Simulation summary

We ran PBEsol on r²SCAN+rVV10 geometries on 16-formula-unit rock-salt MgO supercell with 1 Ga_Mg and 1 Li_Mg (lowest-energy config. found, stress = 0, SG I4/mmm, pseudocubic a ≤ b ≤ c) (remark: this method missed its lab check) and found that its high-frequency dielectric constant along a is 3.24, its b-axis optical permittivity is 3.24 and its ε^∞_cc is 3.24. When Ba-doped Sr5Ti4O13 (Ruddlesden-Popper phase, 4 Sr replaced per 2 formula units) (lowest arrangement found, stress-free, space group Fmm2, the ideal Ruddlesden-Popper cell's axes a ≤ b) is calculated with PBEsol on r²SCAN+rVV10 geometries (remark: this method missed its lab check), the high-frequency dielectric constant along a is 5.88, the b-axis optical permittivity is 5.88 and the ε^∞_cc is 5.74.